compound, space group, method, result, measured
lithium indium telluride, P-4m2, r2SCAN+rVV10, density ρ 4.83 g/cm^3; energy relative to competing phases 7 meV per atom; cohesive energy 3.06 eV/atom, "LiInTe2 (tetragonal, I-42d): density 4.87 g/cm³"
aluminium oxide, Imma, HSE06, density ρ 3.66 g/cm^3; energy relative to competing phases 38 meV per atom, "Al2O3 (phase not stated): density 3.97 g/cm³ (298 K, fiber)"
Pd₅Sb, Cmmm, r2SCAN, density ρ 11.50 g/cm^3; energy relative to competing phases 23 meV per atom; cohesive energy 4.13 eV/atom; density of states at the Fermi level 0.54 per eV per atom, -
Pt₉Al, P-62m, PBEsol, density ρ 19.89 g/cm^3; energy relative to competing phases 30 meV per atom; density of states at the Fermi level 1.30 per eV per atom, -
Y3Hf4N8, C2/m, r2SCAN, density ρ 8.91 g/cm^3; cohesive energy 7.02 eV/atom; density of states at the Fermi level 0.145 per eV per atom, -
ThRu3, Pmma, r2SCAN, density ρ 12.32 g/cm^3; energy relative to competing phases 106 meV per atom; cohesive energy 6.37 eV/atom; density of states at the Fermi level 0.74 per eV per atom, -
Rh₂Ir₇HgSn₈Bi₂, R-3m, r2SCAN, density ρ 12.38 g/cm^3; energy relative to competing phases 38 meV per atom; cohesive energy 4.82 eV/atom; density of states at the Fermi level 0.39 per eV per atom, -
ScWMo₂, P4/nmm, PBEsol, density ρ 10.20 g/cm^3; energy relative to competing phases 6 meV per atom; density of states at the Fermi level 0.51 per eV per atom, -
Ag₂GaAlO₄, P-3m1, r2SCAN, density ρ 6.79 g/cm^3; energy relative to competing phases 9 meV per atom; cohesive energy 4.72 eV/atom, -
Pt₄Cu₃Ga, I4/mmm, r2SCAN, density ρ 15.78 g/cm^3; energy relative to competing phases 9 meV per atom; cohesive energy 5.01 eV/atom; density of states at the Fermi level 0.36 per eV per atom, -
Al2SeS, R3m, r2SCAN, density ρ 2.81 g/cm^3; energy relative to competing phases 24 meV per atom; cohesive energy 4.08 eV/atom, -
Sc₂GeSe, I4₁/amd, r2SCAN, density ρ 4.83 g/cm^3; energy relative to competing phases -5 meV per atom; cohesive energy 5.05 eV/atom; density of states at the Fermi level 0.14 per eV per atom, -
RbSiF₅, P2₁/c, r2SCAN+rVV10, density ρ 3.63 g/cm^3; energy relative to competing phases -6 meV per atom; cohesive energy 4.89 eV/atom, -
MgSbTe2I, P321, rev-vdW-DF2, density ρ 5.23 g/cm^3; energy relative to competing phases 25 meV per atom, -
GdSc₂₂NbTe₁₂Se₂₄, Pm, r2SCAN+rVV10, density ρ 4.84 g/cm^3; energy relative to competing phases 55 meV per atom; cohesive energy 5.03 eV/atom; density of states at the Fermi level 0.00 per eV per atom, -
RhIrPt, P4/nmm, r2SCAN, density ρ 18.85 g/cm^3; energy relative to competing phases 3 meV per atom; cohesive energy 6.11 eV/atom; density of states at the Fermi level 1.22 per eV per atom, -
Mg3Pt8Te11, P-3, r2SCAN, density ρ 8.20 g/cm^3; energy relative to competing phases 50 meV per atom; cohesive energy 3.96 eV/atom; density of states at the Fermi level 0.34 per eV per atom, -
boric oxide, Ia-3, r2SCAN, density ρ 2.21 g/cm^3; energy relative to competing phases 105 meV per atom; cohesive energy 6.62 eV/atom, "B2O3 (amorphous): density 1.844 g/cm³ (298 K, glass, 18-25 C); B2O3 (phase not stated): cohesive energy 3145.7 kJ/mol (298 K, enthalpy of atomisation at 298.15 K)"
NaLaRuH₆, F-43m, r2SCAN, density ρ 4.61 g/cm^3; energy relative to competing phases -121 meV per atom; cohesive energy 3.41 eV/atom, -
FeCo₂P₃, Pnma, r2SCAN, density ρ 6.60 g/cm^3; energy relative to competing phases -4 meV per atom; cohesive energy 4.54 eV/atom; density of states at the Fermi level 0.25 per eV per atom, -
MnPt₄, Cmmm, r2SCAN, density ρ 18.44 g/cm^3; cohesive energy 5.61 eV/atom; density of states at the Fermi level 0.715 per eV per atom, -
Na₄Cu₂Te₂S, Cmcm, r2SCAN, density ρ 3.38 g/cm^3; energy relative to competing phases 111 meV per atom; cohesive energy 2.92 eV/atom, -
U₄Zr₅C₉, I4/mmm, PBEsol, density ρ 10.20 g/cm^3; energy relative to competing phases 28 meV per atom; density of states at the Fermi level 0.90 per eV per atom, -
Hf₃TaPd₅, P4/nmm, r2SCAN, density ρ 13.33 g/cm^3; energy relative to competing phases 23 meV per atom; cohesive energy 5.97 eV/atom; density of states at the Fermi level 0.59 per eV per atom, -
Fe₇Rh₂Ga, P4/mmm, r2SCAN, density ρ 8.91 g/cm^3; energy relative to competing phases -4 meV per atom; cohesive energy 4.86 eV/atom; density of states at the Fermi level 0.45 per eV per atom, -
Ba₂CaH₆, Fm-3m, r2SCAN, density ρ 3.47 g/cm^3; energy relative to competing phases 192 meV per atom; cohesive energy 2.70 eV/atom, -
V₂TeO₈, P-3, r2SCAN+U+rVV10, density ρ 3.83 g/cm^3; energy relative to competing phases 62 meV per atom, -
LiSbSeS, Cc, r2SCAN+rVV10, density ρ 4.45 g/cm^3; energy relative to competing phases 17 meV per atom; cohesive energy 3.30 eV/atom, -
Pd3Pb3Bi4, R-3, r2SCAN+rVV10, density ρ 11.14 g/cm^3; energy relative to competing phases 57 meV per atom; cohesive energy 3.43 eV/atom; density of states at the Fermi level 0.47 per eV per atom, -
Cs2HfI4Cl2, I4/mmm, r2SCAN+rVV10, density ρ 4.77 g/cm^3; energy relative to competing phases 15 meV per atom; cohesive energy 3.62 eV/atom, -
B2 CaPd, -, r2SCAN, density ρ 5.65 g/cm^3; energy relative to competing phases 11 meV per atom; cohesive energy 3.75 eV/atom; density of states at the Fermi level 0.33 per eV per atom, -
Mn4CoGeB2, I4/mcm, revTPSS, density ρ 7.59 g/cm^3; density of states at the Fermi level 0.59 per eV per atom, -